Simulation summary

1. Pt2Si3 (P6_3/mmc, #194), isolated Tl solute atom: r2SCAN solution enthalpy ΔH_sol of thallium 0.73 eV, ΔH_sol(Tl) at saturation 0.73 eV, ΔV_rel(Tl) 9.7 Å³, binding energy between a vacancy and a solute Tl atom 0.10 eV
2. Sr2YTaO6 (strontium yttrium tantalate) (P2_1/c, #14): r2SCAN bulk modulus 150 GPa
3. Cu2MnTe2 (F-43m): r2SCAN+rVV10 lowest antisite pair formation energy 0.31 eV
4. Sr2Bi2S5 (P-3m1): r2SCAN+rVV10 bulk modulus 40 GPa
5. elpasolite Cs2AgScBr6: r2SCAN, without spin-orbit coupling, averaged at 300 K, over all directions average effective mass of holes 0.88 m0
6. CaB2C2 (I4/mcm, #140): r2SCAN+rVV10 bulk modulus 145 GPa
7. CuIn3P2S2 (P-4m2, #115): r2SCAN E_form -0.50 eV atom⁻¹
8. Hf4TiN4 (I4/m, #87): r2SCAN crystal elongation from the Wulff construction 1, flatness of the equilibrium crystal shape 1.06, relative area of the most exposed facet family in the Wulff construction 58 %, average surface energy of the equilibrium crystal shape 1.763 J/m², 5 nm particle formation energy -1.515 eV atom⁻¹, Wadell sphericity of the Wulff polyhedron 0.83
9. ordered Sb2Se2.625S0.375 (P-1, #2), K_{Sb} defect: r2SCAN+rVV10, against HSE06's band edges acceptor CTL w.r.t. VBM 0.37 eV, trap depth of the deepest defect level, relative to the nearest band edge 0.37 eV, peak emission energy Eem of the defect 0.00 eV, classical barrier for nonradiative carrier capture 0.01 eV
10. In4SbTe3 (100) (I4/mmm, #139): r2SCAN *OH adsorption energy ΔE from r2SCAN 0.46 eV
11. Y2HfN3 (Immm): r2SCAN E_form -1.96 eV atom⁻¹
12. Fe5Co4Ge (C2/m, #12), ion: Fe, by: vacancy, directions: 1: a learned potential (on structures that it relaxed and DFT didn't) activation energy for iron migration by the vacancy mechanism along the most favourable path, from a machine-learned interatomic potential 1.23 eV